Simulation summary

stannite Cu2ZnSiTe4, substitutional germanium on the zinc site, substitution level 1/4 by MACE-MPA-0 (machine-learned potential) => ΔE_sub 1.34 eV
La2RhIn8 (Cmmm), Pb substituting for In (site 1 of 3), 1 in 24 by DFT-PBEsol => ΔE_sub 0.02 eV
RuIr2Cu2Al4 (C2), Mn substituting for Ru, 1 in 4 by DFT (LDA) (remark: doubtful: it includes the strain energy of another functional's geometry) => ΔE_sub -0.57 eV
Ti3GaCN (P-3m1), Ge substituting for Ga, 1 in 8 by DFT-HSE06 => ΔE_sub -0.11 eV
Ti9In3O2 (No. 164), substitutional niobium on the titanium site (13-fold site), substitution level 1/18 by mBEEF (remark: doubtful: it includes the strain energy of another functional's geometry) => ΔE_sub 0.24 eV
Ti3Se4 (No. 176), substitutional germanium on the titanium site, substitution level 1/12 by DFT-HSE06 (remark: doubtful: it includes the strain energy of another functional's geometry) => ΔE_sub 3.44 eV
Y2RhSi3 (No. 194), substitutional hafnium on the yttrium site (next to 12 Si), substitution level 1/8 by DFT-PBEsol => ΔE_sub 0.88 eV
Ba7Bi3O2 (No. 139), substitutional tungsten on the bismuth site (9-fold site), substitution level 1/6 by DFT-PBEsol => ΔE_sub 7.26 eV
Sr2TaN3 (No. 15), substitutional selenium on the nitrogen site (site 1 of 4), substitution level 1/12 by DFT-PBEsol => ΔE_sub 1.82 eV
wadsleyite (Mg2SiO4) (No. 74), substitutional manganese on the silicon site, substitution level 1/8 by DFT-r2SCAN => ΔE_sub 4.48 eV
Sc4Ru3In (No. 123), substitutional zirconium on the scandium site, substitution level 1/16 by r²SCAN-L (remark: doubtful: it includes the strain energy of another functional's geometry) => ΔE_sub -0.06 eV
Ca5Pt2 (No. 2), substitutional yttrium on the calcium site (10-fold site), substitution level 1/20 by DFT-PBEsol => ΔE_sub -0.01 eV